DFT results

Within r²SCAN+rVV10, Mg4TeSe3 [P-3m1, #164] is found to have a volume of 22 Å³ per atom.

Within r²SCAN, Mg2ZnS3 (magnesium zinc sulfide) [Cc, #9] is found to have a density of 2.69 g/cm³, an energy above competing phases of 31 meV/atom and a cohesive energy of 3.71 eV/atom.

Within r²SCAN+rVV10, Ba3CoO5 (barium cobalt oxide) [P4/ncc, #130] is found to have a density of 6.00 g/cm³, an energy above competing phases of -19 meV/atom and a cohesive energy of 5.33 eV/atom.

Al2Ge2O7 [Fdd2, #43] was studied in HSE06 with spin-orbit coupling where it matters, over all directions, where its mean electron mass equals 0.40 electron masses.